According to r²SCAN on HSE06 geometries, the gallium–oxygen complex (Ga(Al)–Oᵢ) in α-aluminium oxide in R3̄c (charge -1, spin 1/2, about C1 symmetry, nucleus: O with 3 Al at 1.85 to 1.98 Å and 1 O at 1.86 Å, part of the defect and with the most spin) (remark: this charge is never the stable one) has a quadrupole coupling eQVzz/h of ¹⁷O of -5.80 MHz and a net spin on the atom (in its Voronoi cell) of 0.475 electrons. According to r²SCAN on HSE06 geometries, the silicon–silicon complex (SiHf–SiHf) in ordered Hf₀.₅Zr₀.₅O₂ in Pc (polar orthorhombic phase, Hf and Zr in alternate (001) planes, charge -1, spin 1/2, about C1 symmetry, nucleus: O with 1 Si at 1.67 Å and 2 Zr at 2.19 to 2.38 Å, 2.38 Å from the atom with the most spin) (remark: this charge is never the stable one) has a quadrupole coupling eQVzz/h of ¹⁷O of -3.49 MHz and a net spin on the atom (in its Voronoi cell) of 0.043 electrons.